Calculated properties

Compound, Space group, Case, Theory, Remark, Result, expt.
BaSrHfZrO6, Pmmm, +0.5% uniaxial strain parallel to [001], B3LYP, -, calculated lowest direct bandgap 5.402 eV, -
lead hafnium titanium oxide Pb3HfTi2O9, P4mm, -, r²SCAN, doubtful: it relaxed to a cell whose proportions differ from the given one's by over 8%, electron effective mass m* 0.90 mₑ, -
barium strontium titanium oxide BaSrTi2O6, I4mm, -, r²SCANh, -, calculated band gap E_g 3.08 eV, "Ba0.5Sr0.5TiO3 (alloy, Pm-3m): optical gap = 3.2 eV (film, spin-coated at 8000 rpm on Si, annealed at 850 C, Tauc plot from reflectance)"
gallium aluminum nitride GaAlN2, P3m1, -, PBE+rVV10L, without LO-TO splitting, highest-frequency Γ mode without LO–TO splitting 690 cm-1, -
GaAl2N3, Cm, -3.6% uniaxial strain along [100], SevenNet-l3i5 (machine-learned potential), -, average volume per atom 10.8 Å³ per atom, -
tungsten molybdenum sulfide WMo3S8, P-6m2, -, DFT-LDA, -, average volume per atom 16.8 Å³ per atom, -
Cu3Au-type HfRh3, -, pressure: 4 GPa, DFT-LDA, -, average DOS within approximately ±0.2 eV of the Fermi level 0.866 states/eV per atom; average Fermi velocity 4.378 10⁵ m/s, -
In4B3P7, Cm, in the unit cell of Ga4B3P7, HSE, -, calculated band gap E_g 0.21 eV, -
In3GaAsSb3, Pmm2, -, GGA-PBEsol, -, Hill-averaged shear modulus G_H 23.49 GPa; polycrystalline Young's modulus (Hill) 60.49 GPa, -
iron nitride Fe3N4, Fd-3m, -, r²SCAN, doubtful: it includes the strain energy of another functional's geometry, formation energy from the elements 0.15 eV/atom, -
TiGeO4, Cmmm, -, GGA-PBE, -, formation energy from the elements -2.32 eV/atom, -
calcium cadmium oxide CaCdO2, P4/mmm, -, GGA-PBE, -, formation energy from the elements -1.67 eV/atom, -
cesium lithium indium chloride Cs2LiInCl6, P4/mmm, +2.4% uniaxial strain parallel to [110], HSE06@PBE, -, calculated band gap E_g 2.28 eV, -
barium strontium hafnium oxide BaSrHf2O6, Cmmm, -, SevenNet-0 (machine-learned potential), -, formation energy from the elements -3.41 eV/atom, -
lithium bismuth tin oxide LiBiSn2O6, P4/mmm, -, MACE-MPA-0 (machine-learned potential), -, incompressibility 150 GPa, -
CdMnSeTe, R-3m, -, PET-OMat-S (machine-learned potential), doubtful: it relaxed to a cell whose proportions differ from the given one's by over 8%; without LO-TO splitting, highest-frequency Γ mode without LO–TO splitting 167 cm-1, -
InGaPAs, Pmm2, -, HSE, -, calculated lowest direct bandgap 0.863 eV, -
Nb3TaO8, Cmmm, -, DFT-LDA, -, calculated band gap E_g 0.00 eV, -
lithium manganese nickel oxide Li2MnNiO4, Imma, -, r²SCAN, -, net magnetic moment μ 0.12 Bohr magnetons per atom, -
barium hafnium chromium oxide BaHfCr2O7, Imma, -, HSE, -, largest on-site spin moment 1.879 μB, -
TiMoSi, F-43m, -, GGA-PBEsol, -, formation energy from the elements 0.29 eV/atom, -
W3MoSe6Te2, P3m1, ε_biax = -0.75% in the (0001) plane, HSE06@PBE, -, calculated band gap E_g 1.00 eV, -
lanthanum titanium iron oxide La2TiFeO6, P4/mmm, -, HSE, "doubtful: the run may have ended in a false, metastable or unconverged electronic or spin state", net magnetic moment μ 0.16 Bohr magnetons per atom, -
intermetallic CoFe, Imma, ε_biax = +1.6% in the (001) plane, GGA-PBEsol, -, net magnetic moment μ 2.18 Bohr magnetons per atom, "unstrained CoFe (CsCl type (B2), Pm-3m): saturation moment per atom = 2.35 μB (atomically ordered)"